* single W adatom on the Ta(110) surface whose outermost layer is one-quarter Au: r²SCAN+rVV10 (remark: the added element's arrangement is assumed) energy change for site exchange with a surface atom -2.076 eV
* thallium-doped 3C-SiC (F-43m) with [Tl_Si] = 7.6×10²⁰ cm⁻³ (1.56% of that sublattice), periodic dopants in charge state q = 0, undoped lattice parameters from r2SCAN, w/o SOC: LAK on r²SCAN geometries (remark: not checked against measurements; the valence band edge is ill-defined) theoretical centre of gravity of the majority-spin impurity band in the band gap above the top of the valence band 0.14 eV, theoretical bottom of the majority-spin impurity band in the band gap, measured from the valence band maximum 0.01 eV, theoretical upper edge of the majority-spin impurity band in the gap, measured from the valence band maximum 0.24 eV, occupancy of the majority-spin in-gap impurity band 100 %, dopant (Tl) contribution to the spin-majority defect band in the gap 13 %, fraction of the majority-spin in-gap impurity band localized on the nearest neighbors of Tl 29 %
* monoclinic HfO₂, substitutional carbon on the oxygen site next to substitutional silicon on the hafnium site, charge -1, spin 1/2, on the O site with 4 Hf at a mean 2.20 Å, about C1 symmetry, nucleus: O with 3 Hf at 2.03 to 2.14 Å, 3.06 Å from the atom with the most spin: r²SCAN on HSE06 geometries (remark: this charge is never the stable one; in a test radical the isotropic part was over 25% off the all-electron value) Fermi contact hyperfine coupling a_iso of ¹⁷O -9.96 MHz, ¹⁷O anisotropic HFCC A_aniso (A∥ = A_iso + 2A_aniso) -4.04 MHz
* adsorbed MoCl₅ on clean GaN(101̄0), intact molecule, surface coverage 1.01 nm^-2: r²SCAN+rVV10 (remark: partly dissociated, with a bond stretched by over 18%; at best metastable, as a reacted form is lower in r2SCAN+rVV10) deformation energy of the surface 2.01 eV, molecular deformation energy on adsorption 4.65 eV, interaction energy of the strained adsorbate and surface in the distortion/interaction analysis -11.31 eV, ΔEc,nl on adsorption (nonlocal dispersion term) -0.72 eV, adsorption-induced change in zero-point energy 0.03 eV, highest harmonic wavenumber of the adsorbate 379 1/cm
* cubic PtAl₂ (Fm3̄m), substitutional zinc on the aluminum site, rich limits from the elemental reference phases or the onset of spontaneous vacancy formation, neglecting secondary compound phases: optB86b-vdW on r²SCAN geometries (remark: not checked against measurements) defect formation energy of dissolved Zn, Pt-rich chemical potentials, bulk Zn reference -0.52 eV, defect formation energy of dissolved Zn, Al-rich chemical potentials, bulk Zn reference 0.81 eV
* bare (100) face of TiN, surface Ti atom (bonded to 5 N, and to C of the adsorbate; 0.1 Å above the adsorbate-free surface's top heavy atom) beside the adsorbed product of the step AlMe3 → AlMe2* + Me*, surface concentration Γ = 0.86 nm⁻²: PBEsol ΔSCF on r²SCAN+rVV10 geometries (remark: its lab check passed, but had no case like this; the program warned about the relaxation's electronic state; the product may have lower forms) Ti 2p3/2 chemical shift referenced to the substrate's own Ti 2p3/2 line 0.24 eV
* amorphous In-Ga-Zn-O (In:Ga:Zn = 2:1:2), O atom (neighbours Ga at 1.94 Å (which has 4 O), Zn at 2.05 Å (4 O), In at 2.11 Å (6 O); 2.52 Å from the defect) at an O vacancy holding one H (charge 0; as H on metal; the missing O was bonded to 2 In and 1 Ga; nearest metals Ga at 1.6 Å, In at 1.7 Å, Ga at 3.3 Å, In at 3.4 Å and Zn at 3.5 Å): HSE06 on r²SCAN geometries (remark: a learned potential made the glass; it may ionize in a larger cell; this form is never the stable one in HSE06) s contribution to the local spin moment in the PAW sphere 0.006 electrons, atomic p spin population (PAW sphere) 0.055 electrons
* O_i near the a-Al₂O₃/a-InGa₃Zn₂O₈ interface, interface 1, depth 5.4 Å into a-Al₂O₃, CN(Al) = 1 and CN(O) = 1 for charge 0, CN(Al) = 3 for charge -2: r²SCAN (remark: one site in one model; shallow levels aren't counted) stable charge state at the VBM of amorphous InGa₃Zn₂O₈ 0.00 e, most stable charge state when EF lies at the CBM of a-InGa₃Zn₂O₈ -2 e
* gaseous SiMe(OH)2, name: dihydroxo(methyl)silicon: G0W0@ωB97X-D3(BJ)//ωB97X-D3(BJ) (remark: not checked against measurements) binding energy of occupied level 7 counted down from the HOMO, degenerate levels counted once 13.1 eV, binding energy of occupied level 8 counted down from the HOMO, degenerate levels counted once 13.8 eV, binding energy of occupied level 9 counted down from the HOMO, degenerate levels counted once 14.0 eV, binding energy of occupied level 10 counted down from the HOMO, degenerate levels counted once 14.2 eV, binding energy of occupied level 11 counted down from the HOMO, degenerate levels counted once 14.5 eV, binding energy of occupied level 12 counted down from the HOMO, degenerate levels counted once 14.6 eV
* V_O near the a-SiO₂/β-Ga₂O₃(010) interface, 0.8 Å into the β-Ga2O3 from interface 1, at a site bonded to 2 Ga + 1 Si: r²SCAN (remark: one site in one model; a metastable level in HSE06; includes a wider rearrangement of the stack; the same calculation in HSE06 missed its lab check) (+2/+1) CTL referenced to the VBM of β-Ga₂O₃ 2.19 eV
* HfZrO₄ (Pc), substitutional fluorine on the oxygen site next to substitutional titanium on the hafnium site, polar orthorhombic phase, Hf and Zr in alternate (001) planes, charge 0, spin 1/2, on the O site with 2 Hf and 1 Zr at a mean 2.11 Å, about C1 symmetry, nucleus: Zr with 7 O at 2.04 to 2.25 Å, 3.35 Å from the atom with the most spin: DD-PBE0 on HSE06 geometries (remark: hardly checked against measurements for such a metal; the isotropic part is numerically unsure by about 3 MHz; the isotropic part lacks core polarization) a_iso(⁹¹Zr) -7.18 MHz
* baddeleyite (ZrO₂), substitutional tungsten on the zirconium site, charge 0, spin 1, about C1 symmetry, nucleus: O with 1 W at 2.12 Å and 3 Zr at 2.15 to 2.26 Å, 2.12 Å from the atom with the most spin: r²SCAN on HSE06 geometries e²qQ/h for ¹⁷O -2.04 MHz, Voronoi spin population of the atom 0.060 electrons
* an Al vacancy near the interface of SiO2 on the polar faces of Al0.25Ga0.75N, 3.1 Å into the Al0.25Ga0.75N from interface 1, the metal face, (0001), of Al0.25Ga0.75N against SiO2, at a site bonded to 4 N: TASK (remark: one site in one model; the defect moves or rebonds away from this site; not converged with the cell's size; an unsure charge correction; the same calculation in HSE06 missed its lab check) U_eff = E(q+1) + E(q−1) − 2E(q) at q = +3 1.59 eV
* the gas-phase ligand exchange Ta(CH3)3Cl2 + GeH4 → TaH(CH3)2Cl2 + GeH3CH3: ωB97X-D3(BJ) entropy of activation at 298 K and 1 bar (singlet pathway, from separated reactants) -177.8 J/(mol K), ΔE_ZPE (singlet TS minus separated reactants) 18.3 kJ mol⁻¹
* partially F-terminated AlN(0001) (three F to every four top Al atoms), C atom (bonded to N and Al of the surface) of reacted CF2 (split into C (on Al and N) and 2 × F (on Al)), surface concentration Γ = 1.00 nm⁻²: PBEsol ΔSCF on r²SCAN+rVV10 geometries (remark: not checked against measurements; the slab has an unscreened polarization field; other products may be lower; less sure, as electrons probably drifted into a level that the hole pulls down) carbon 1s core-electron binding energy shift (ΔCEBE) from C bonded to 2 F in gaseous CF₂ -5.31 eV
* A-type La₂O₃, substitutional chromium on the lanthanum site, spin-5/2 center with charge -2 and roughly C1 symmetry: DD-PBE0 on HSE06 geometries (remark: this charge is never the stable one; the ground state is unsure) summed spin population Σρ(Cr) 4.43 electrons, summed spin population Σρ(La) 0.15 electrons, summed spin population Σρ(O) 0.43 electrons
* SiH₂I₂ adsorbate on the Si termination of NiSi₂(111) with an existing CH₂CHCH₂ adlayer (5.2 CH₂CHCH₂ nm⁻²), slab cell with a surface area of 1.15 nm²: rev-vdW-DF2 (remark: the surface itself rearranges; the layer has a lower arrangement that the search missed; the search may have missed a lower arrangement of the layer) I–Si bond length in the adsorbate 2.46 Å, Si–H bond length in the adsorbate 1.49 Å
* α-cristobalite SiO2(101) with 4.9 single silanols per nm², band of the bend of OH bonded to Si (mixed with the Si-O stretch of OH bonded to Si; motion of the slab's own bonds; the higher in wavenumber of 2 such; 2 modes per cell) at the reacting site after the step O-SiMe3* + MoO2Cl2 → O-MoO2Cl* + SiMe3Cl (earlier: SiMe3(NMe2) binds at O-H and loses NMe2 as HNMe2), 1.6 nm² cell: r²SCAN+rVV10 (remark: such values missed their lab check in r2SCAN+rVV10; the product may have lower forms) ν̃_harm of the band's lowest-wavenumber component 984 1/cm, harmonic frequency ω of the band's highest-frequency mode 998 1/cm, harmonic frequency (E ⊥ surface) 994 1/cm, infrared absorption wavenumber (harmonic approx., in-plane field) 985 1/cm
* gaseous GaBr3, name: gallium tribromide: G0W0@ωB97X-D3(BJ)//ωB97X-D3(BJ) (remark: not checked against measurements) binding energy of occupied level 2 counted down from the HOMO, degenerate levels counted once 11.3 eV, binding energy of occupied level 3 counted down from the HOMO, degenerate levels counted once 11.3 eV, binding energy of occupied level 4 counted down from the HOMO, degenerate levels counted once 12.1 eV, binding energy of occupied level 5 counted down from the HOMO, degenerate levels counted once 12.9 eV, binding energy of occupied level 6 counted down from the HOMO, degenerate levels counted once 15.7 eV, binding energy of occupied level 7 counted down from the HOMO, degenerate levels counted once 24.3 eV
* antipolar orthorhombic (Pbca) Hf0.5Zr0.5O2 with Ba on 6.25% of the cation sites and W on 6.25% of the cation sites, stress-free, one quasi-random Hf14Zr14Ba2W2O64 cell: GGA-PBEsol (remark: not checked against measurements) shortest edge length of the pseudo-cubic unit cell 5.062 Å, middle pseudocubic lattice parameter 5.112 Å, largest pseudocubic lattice parameter 5.252 Å
* H-covered C(110) diamond, reaction CH3(g) + H* → CH4(g) (abstraction by a radical) at a surface C atom, in-plane supercell area 1.07 nm²: r²SCAN+rVV10 zero-point vibrational contribution to the activation energy out of the adsorbed precursor state -0.08 eV, ZPE correction to the transition state energy, referenced to the separated reactants -0.04 eV, zero-point energy correction to the adsorption energy before reaction 0.04 eV, ΔE_ZPE of the overall reaction, from separated reactants to separated products 0.05 eV
* amorphous In-Ga-Zn-O (In:Ga:Zn = 2:1:1), Zn atom (bonded to 4 O; to 5 O without the defect; 2.19 Å from the defect) at an O vacancy holding one H (charge -1; as H on metal; the missing O was bonded to 3 In and 1 Zn; nearest metals In at 1.8 Å, In at 2.1 Å, Zn at 2.2 Å, In at 2.3 Å and Ga at 3.2 Å): HSE06 on r²SCAN geometries (remark: such values missed their lab check; a learned potential made the glass; it may ionize in a larger cell; metals trap two of the electrons, and in HSE06 such forms are almost never as stable as charge +1) C_Q(⁶⁷Zn) 43.7 MHz
* a-Ga-Zn-O (cation ratio Ga:Zn = 2:1), O atom (neighbours Ga at 1.87 Å (which has 4 O), Ga at 1.87 Å (4 O), Zn at 1.92 Å (4 O); 3.9 Å from the defect) at an O vacancy (charge 0; the missing O was bonded to 3 Ga; nearest metals Ga at 1.4 Å, Ga at 2.2 Å, Ga at 2.8 Å, Zn at 3.3 Å and Ga at 3.3 Å): HSE06 on r²SCAN geometries (remark: such values missed their lab check; a learned potential made the glass) NQCC C_Q for ¹⁷O 7.18 MHz, quadrupolar asymmetry 0.42
* orthorhombic Si₂CN₄ (Aea2), substitutional vanadium on the silicon site, μ_V − μ_V(elemental) = -2.71 eV, μ_Si − μ_Si(elemental) = -2.98 eV: r²SCAN with HSE06 band edges (remark: the host itself is unstable; the chemical potentials are unsure; not checked against measurements) formation energy (charge +1, Fermi level at VBM) -0.51 eV, formation energy (charge 0, Fermi level at VBM) 1.29 eV, formation energy (charge -1, Fermi level at VBM) 4.38 eV, formation energy (charge -2, Fermi level at VBM) 9.61 eV, formation energy (EF = Eg/2) 1.29 eV